Calculated properties

Calculations on half-Heusler ZrNiSi with r²SCANh yield a volume of 16.1 Å³/atom. With r²SCAN+U, we obtain for Mg2CoO4 [P4_122, no. 91] a shear modulus of 75 GPa and a Young's modulus of 197 GPa. With r2SCAN, we obtain for Zr2Mn3Be14 [R-3m, no. 166] a formation energy of -0.11 eV/atom. With r2SCAN, we obtain for La3Zr5Ta2 [P2/m, no. 10] a net magnetic moment of 0.00 μB/atom. With r2SCAN, we obtain for VWN3 [P-6m2, no. 187] a net magnetic moment of 0.00 μB/atom. With r²SCAN+rVV10, we obtain for Cr2S3 [R-3c, no. 167] a calculated band gap of 0.92 eV. Experiment gives Cr2S3 (phase not stated) a band gap of 0.9 eV. Calculations on ZrVO3 [Pnma] with r²SCAN+U yield a net magnetic moment of 0.00 μB/atom. With r2SCAN, we obtain for Ba4CaGe [P4/nmm, no. 129] a volume of 50.1 Å³/atom. Calculations on CsTaS4 [Cc] with HSE06 yield a calculated least direct gap of 2.05 eV, a density of 4.00 g/cm³ and an energy above competing phases of 19 meV/atom. Calculations on Cu5Se3 [P4_22_12, no. 94] with r²SCAN+rVV10 yield a formation energy of -0.14 eV/atom. Calculations on CaFeO2 [P2_1/m, no. 11] with PBEsol+DMFT at 600 K yield a share of one kind of magnetic ion in the states at the poorer edge of the gap by DMFT of 74 %. Calculations on VPd2Ge3 [Pnma, no. 62] (ISPIN = 1) with r2SCAN yield a volume of 15.6 Å³/atom.